Computed values

| compound | symmetry | case | method | remark | result | lab value |
|---|---|---|---|---|---|---|
| Fe2BiSbO8 | Immm, orthorhombic | - | LDA | - | mean density of states in a window of roughly ±0.4 eV centred on EF 0.427 states/eV per atom; largest local spin magnetic moment μ_spin 3.679 μB | - |
| Ba2MgZnGe2 | P-4m2, tetragonal | - | LDA | - | mean density of states in a window of roughly ±0.4 eV centred on EF 0.200 states/eV per atom; enthalpy of mixing ΔH_mix from the P4/nmm end members BaMgGe and BaZnGe 9.161 meV atom⁻¹ | - |
| platinum manganese (MnPt) | Pmma, orthorhombic | - | PBEsol | - | mean density of states in a window of roughly ±0.4 eV centred on EF 0.643 states/eV per atom; largest local spin magnetic moment μ_spin 3.356 μB | MnPt (P4/mmm): ordered moment 4.3 μB (for Mn, atomically ordered) |
| ZrTiCoPd | P4mm, tetragonal | - | LDA | - | mean density of states in a window of roughly ±0.4 eV centred on EF 0.912 states/eV per atom | - |
| Ba2GaSi5In2 | Amm2, orthorhombic | - | WC | - | mean density of states in a window of roughly ±0.4 eV centred on EF 0.325 states/eV per atom | - |
| Mn2CoPt | P4/mmm, tetragonal | - | PBEsol | doubtful | mean density of states in a window of roughly ±0.4 eV centred on EF 1.316 states/eV per atom | - |
| Ti6Ni4InGa | I4/mmm | - | HSE06 | - | mean density of states in a window of roughly ±0.4 eV centred on EF 0.634 states/eV per atom | - |
| Hf3MoGa2 | P2/m, monoclinic | - | r²SCAN | - | mean density of states in a window of roughly ±0.4 eV centred on EF 0.332 states/eV per atom; maximum phonon frequency at Γ (simulation cell) 234.1 1/cm | - |
| Co2Pt8ZnCd | I4/mmm, tetragonal | under 5 GPa | rev-vdW-DF2 | - | mean density of states in a window of roughly ±0.4 eV centred on EF 0.855 states/eV per atom; spin polarization near the Fermi level -25.91 %; largest local spin magnetic moment μ_spin 1.925 μB | - |
| B7N6Sb | R3m, rhombohedral | - | AM05 | - | mean density of states in a window of roughly ±0.4 eV centred on EF 0.062 states/eV per atom | - |
| vanadium disulfide (VS2) | P63/mmc, hexagonal | - | LDA (VWN) | - | mean density of states in a window of roughly ±0.4 eV centred on EF 0.712 states/eV per atom; largest local spin magnetic moment μ_spin 0.000 μB | - |
| dicobalt silicide (Co2Si) | Fm-3m, cubic | - | HISS | - | mean density of states in a window of roughly ±0.4 eV centred on EF 0.512 states/eV per atom | - |